Computed values

Crystal, Space group, Method, States at the Fermi level [per eV per atom]
GeSi64, No. 215, r2SCAN meta-GGA, 0.25
ScCo5P2, No. 71, r2SCAN meta-GGA, 0.54
Rh6AuGa5, No. 65, r2SCAN meta-GGA, 0.22
Ag3Au12Sb, P4/mmm, r2SCAN meta-GGA, 0.26
Pd6Cu3In, No. 11, r2SCAN meta-GGA, 0.30
Mg2IrP, No. 38, r2SCAN meta-GGA, 0.39
Ti4CrIr3, P4/mmm, r2SCAN meta-GGA, 0.79
Ti2V2Zn, No. 139, r2SCAN meta-GGA, 1.05
NdAuSb, No. 194, r2SCAN meta-GGA, 0.047
ZnZr4S8, No. 166, r2SCAN meta-GGA, 0.46
YIrSn, No. 189, r2SCAN meta-GGA, 0.67
MnNiPtZn, No. 119, r2SCAN meta-GGA, 0.19
Rh4Al21, No. 64, r2SCAN meta-GGA, 0.22
Sr2Au3Ga4Si, P-4m2, r2SCAN meta-GGA, 0.40
TaMo2Cr, No. 216, r2SCAN meta-GGA, 0.59
NpSbSe4, C2/m, r2SCAN+rVV10, 0.47
Au2AgSn, No. 59, r2SCAN meta-GGA, 0.26
Sc2TiIr3, No. 65, r2SCAN meta-GGA, 0.58
BaAu12, No. 139, r2SCAN meta-GGA, 0.22
Ag7NiF12, R-3, r2SCAN+U, 0.29
VNiRuGa, No. 119, r2SCAN meta-GGA, 0.36
Sc2AgZn2, No. 127, r2SCAN meta-GGA, 0.78
SrAgBi, No. 62, r2SCAN+rVV10, 0.009
La5Co2Ga, I4/mcm, r2SCAN meta-GGA, 0.73